Computed values

[HSE06+SOC] barium gold nitride Ba2AuN in R-3m, Ge at the N position, 1 in every 13 substituted (remark: doubtful): calculated width of the largest electronic gap close to E_F = 0.658 eV, calculated ε(lowest unoccupied) − ε(highest occupied) = 0.658 eV
[DFT-HSE06] Ga3BAs4 in P1, Hg at the B position, 1 in every 4 substituted: calculated width of the largest electronic gap close to E_F = 1.232 eV, calculated ε(lowest unoccupied) − ε(highest occupied) = 0.000 eV
[HISS] CaI2 (calcium iodide), Se at the I position in a sheet, 1 in every 24 substituted: calculated width of the largest electronic gap close to E_F = 3.131 eV, calculated ε(lowest unoccupied) − ε(highest occupied) = 2.314 eV, total spin magnetic moment of the cell = 1 Bohr magnetons, largest local magnetic moment (spin contribution) = 0.707 Bohr magnetons
[B3LYP] PdO2F2 in P-1, neutral O vacancy (site 1 of 2), 30-atom cell: calculated width of the largest electronic gap close to E_F = 2.565 eV, calculated ε(lowest unoccupied) − ε(highest occupied) = 2.565 eV
[DD-r²SCANH] magnesium niobium oxide Mg3Nb6O11 in P-3m1, Be at the Mg position (4-fold site), 1 in every 9 substituted: calculated width of the largest electronic gap close to E_F = 1.479 eV, calculated ε(lowest unoccupied) − ε(highest occupied) = 1.479 eV
[DFT-PBEsol] Cu2ZnSnS4 (copper zinc tin sulfide) in I-4, Y at the Sn position, 1 in every 4 substituted: calculated width of the largest electronic gap close to E_F = 0.272 eV, calculated ε(lowest unoccupied) − ε(highest occupied) = 0.000 eV
[r²SCAN+rVV10] Ge2Bi2S2Te3 in R3m, neutral S antisite on the Te site (next to 6 Bi), 36 atoms per supercell: calculated width of the largest electronic gap close to E_F = 0.460 eV, calculated ε(lowest unoccupied) − ε(highest occupied) = 0.460 eV
[HISS] GdTaO4 (gadolinium tantalate) in P2/c, Bi at the Ta position, 1 in every 4 substituted: calculated width of the largest electronic gap close to E_F = 4.946 eV, calculated ε(lowest unoccupied) − ε(highest occupied) = 4.946 eV, total spin magnetic moment of the cell = 28 Bohr magnetons, largest local magnetic moment (spin contribution) = 6.938 Bohr magnetons